Q: What does HSE06 give for Be2B3C2N7 (P1, no. 1)?
A: The calculated energy gap is 3.8 eV.

Q: What does PBE0 give for SrIF5 (Cm)?
A: The formation energy per atom is -2.5 eV per atom.

Q: What does r²SCAN+rVV10 give for KB3S5 (P1, no. 1)?
A: The total magnetic moment per atom is 0.0 μ_B/atom.

Q: What does r²SCAN give for Cs4SeCl2 (Cmmm, no. 65)?
A: The total magnetic moment per atom is 0.0 μ_B/atom.